Calculated properties

Ru₃Ge₇(111) surface (#229); DFT-r2SCAN; work function Φ: 4.60 eV
Sn4As3 (R-3m), (0001) surface; r²SCAN+rVV10; work function Φ: 4.64 eV
HfTaN (P4/nmm), (001) surface; DFT-PBEsol; work function Φ: 3.13 eV
Fe7Ni3 (P4/mmm), (105) surface; DFT-r2SCAN; work function Φ: 4.84 eV
Na2Pd2Sb (C2/c), (100) surface; DFT-r2SCAN; work function Φ: 3.34 eV
FeNiAl₅(130) surface (#63), NM calculation; DFT-r2SCAN; work function Φ: 4.43 eV
Ti₄N₅(130) surface (#87); DFT-r2SCAN; work function Φ: 3.71 eV
LaZnGe2 (P21/m), (010) surface; DFT-r2SCAN; work function Φ: 3.69 eV
V₂P(101) surface (#62); DFT-r2SCAN; work function Φ: 4.25 eV
ScFeCo₂(01-18) surface (#166); DFT-r2SCAN; work function Φ: 3.94 eV
YAlC(130) surface (#63); DFT-r2SCAN; work function Φ: 2.83 eV
La₃BiO₂(103) surface (#139); DFT-r2SCAN; work function Φ: 2.60 eV
Pd5Cd3 (I4/mmm), (114) surface; r²SCAN+rVV10; work function Φ: 4.66 eV
Nb₄Co₄Si₇(501) surface (#139), NM calculation; DFT-r2SCAN; work function Φ: 4.53 eV
Nb₂NiSi₂(211) surface (#127), NM calculation; DFT-r2SCAN; work function Φ: 4.46 eV
LiNb₂B₆(20-21) surface (#191); r²SCAN+rVV10; work function Φ: 4.38 eV